Ag₂ZnF₈ [P2₁/c, monoclinic]
functional: r2SCAN
field gradient Vzz (Ag): -23.5 ×10²¹ V/m²
field gradient's asymmetry (Ag): 0.08
field gradient Vzz (Zn): -2.68 ×10²¹ V/m²
field gradient's asymmetry (Zn): 0.19
quadrupole coupling size (Zn): 7.92 MHz
highest NQR line (Zn): 2.36 MHz

Ca3Zn3Ga [C2/m]
functional: r2SCAN
field gradient Vzz (Ga): 5.90 ×10²¹ V/m²
field gradient's asymmetry (Ga): 0.09
quadrupole coupling size (Ga): 24.4 MHz
highest NQR line (Ga): 12.2 MHz